DFT results

With r2SCAN meta-GGA, we obtain for K₂EuF₆ [Immm] a Vzz(K) of -1.13 ×10²¹ V/m², a (Vxx − Vyy)/Vzz at the K site of 0.08, a magnitude of e²qQ/h at the K site of 1.65 MHz and a maximum potassium nuclear quadrupole resonance (NQR) frequency of 0.826 MHz.
Calculations on Tl₂SrPaBr₈ [P2/m] with r2SCAN+rVV10 yield a Vzz(Tl) of 16.3 ×10²¹ V/m², a (Vxx − Vyy)/Vzz at the Tl site of 0.04, a Vzz(Sr) of -6.19 ×10²¹ V/m², a (Vxx − Vyy)/Vzz at the Sr site of 0.73, a magnitude of e²qQ/h at the Sr site of 45.6 MHz and a maximum strontium nuclear quadrupole resonance (NQR) frequency of 7.26 MHz.
Calculations on Sc₂CoNi [P4/mmm] with r2SCAN meta-GGA yield a Vzz(Sc) of 0.50 ×10²¹ V/m², a (Vxx − Vyy)/Vzz at the Sc site of 0.32, a magnitude of e²qQ/h at the Sc site of 2.65 MHz, a maximum scandium nuclear quadrupole resonance (NQR) frequency of 0.561 MHz, a Vzz(Co) of -1.60 ×10²¹ V/m² and a (Vxx − Vyy)/Vzz at the Co site of 0.00.
With r2SCAN+rVV10, we obtain for AgTeSe3 [C2/m] a Vzz(Ag) of 12.5 ×10²¹ V/m², a (Vxx − Vyy)/Vzz at the Ag site of 0.81, a Vzz(Te) of -58.0 ×10²¹ V/m² and a (Vxx − Vyy)/Vzz at the Te site of 0.05.